Computed values

| Crystal | Space group | System | Theory | Remark | Result |
|---|---|---|---|---|---|
| Ta2PtPd4 | C2/m | - | DFT-LDA | doubtful: it includes the strain energy of another functional's geometry | ΔE_f -0.53 eV per atom |
| Zr3FeAl3Si2 | P-62m, #189 | (10-10) face, 11.4 Å film | r²SCAN+rVV10 | - | specific surface energy 1.78 J/m² |
| cesium dibromoiodide | R-3m, #166 | (11-20) face, 12.8 Å film | DFT (PBEsol) | - | electron affinity (EA) 4.00 eV |
| AsSb5 | Cm, #8 | - | r²SCAN+D3(BJ) | - | density 5.987 g/cm^3; average distance from each atom to its closest neighbor 2.772 Å; lattice parameter a 12.10 Å; b-axis length 4.108 Å; unit cell dimension c 8.741 Å; ∠(a, c) of the conventional cell 119.2 ° |
| Hf4C2AsSe | P-6m2, #187 | (11-20) face, 5.1 Å film | PET-OMAD-S (machine-learned potential) | - | specific surface energy 2.33 J/m² |
| CeScSb | I4/mmm, #139 | (001) face, 8.1 Å film | r2SCAN meta-GGA | - | vacuum work function 2.35 eV |
| InCrO3 | Pnma, #62 | - | DFT (PBEsol) | not the ground state | ΔE_f -1.76 eV per atom |
| TiNiCo2Al10 | I4/mmm, #139 | - | HSE06 hybrid DFT | doubtful: it includes the strain energy of another functional's geometry | ΔE_f -0.31 eV per atom |
| Ru2Ir3Co2 | C2/m, #12 | (100) face, 4.3 Å film | r²SCAN+rVV10 | - | specific surface energy 2.87 J/m² |
| LaPd5Al2 | I4/mmm, #139 | - | HSE06 hybrid DFT | - | average DOS within approximately ±0.2 eV of the Fermi level 0.242 states/eV per atom |
| La2Hf | Immm, #71 | - | HSE06 hybrid DFT | - | theoretical E_g 0.00 eV |
| SnGe2Si2 | C2/m | - | MACE-MPA-0 (machine-learned potential) | - | ΔE_f 0.07 eV per atom |
| Ba4CuPt7 | Cmm2, #35 | close pair | HSE06 hybrid DFT | - | average DOS within approximately ±0.4 eV of the Fermi level 0.364 states/eV per atom |
| ordered PbSe0.8Te0.2 | Immm, #71 | - | PET-OMat-S (machine-learned potential) | - | bulk modulus B_0 43 GPa |
| Ni3Al2 | Fdd2, #43 | - | EAM (force field) | without LO-TO splitting | highest phonon wavenumber at q = 0 (without LO–TO splitting) 419 cm⁻¹ |
| Ta2Pd | Fmmm | (110) surface, 13.8 Å film | HSE12 | - | vacuum work function 4.25 eV |
| RhCu2 | P-3m1, #164 | (0001) face, 18.8 Å film | HSE06 hybrid DFT | - | theoretical E_g 0.00 eV |
| NaTaN2 | I-42d, #122 | N-site Si, 1 in 16 | DD-RSH-CAM | - | theoretical electronic gap between occupied and empty levels 1.699 eV; total spin moment m_s of the cell 1 μ_B; largest on-site spin moment 0.219 μ_B |
| Ti2MoPd | Fm-3m | neutral Mo-on-Pd antisite, 32-atom cell, from the pure elements | r2SCAN meta-GGA | - | E_form 1.42 eV |
| Co2HfSi2 | I4/mmm, #139 | Co-site Mg, 1 in 10 | r2SCAN meta-GGA | - | substitutional energy 2.38 eV |
| La2Pd3AlSi4 | P-4m2, #115 | neutral Si-site vacancy (site 1 of 3), 40-atom cell, from the pure elements | HSE06 hybrid DFT | doubtful: it includes the strain energy of another functional's geometry | E_form 1.43 eV |
| ordered Hf0.5Zr0.5O2 | I41/a, #88 | neutral H interstitial, 24-atom cell, from the pure elements | MS2 | doubtful: it includes the strain energy of another functional's geometry | E_form 3.20 eV |
| chalcopyrite silver aluminium telluride | - | Ag-site In, 1 in 8 | r2SCAN meta-GGA | - | substitutional energy 1.26 eV |
| Y2PtNi3Si4 | P-4m2, #115 | Si-site Bi (site 1 of 3), 1 in 16 | BEEF-vdW | - | average DOS within approximately ±0.4 eV of the Fermi level 0.487 states/eV per atom |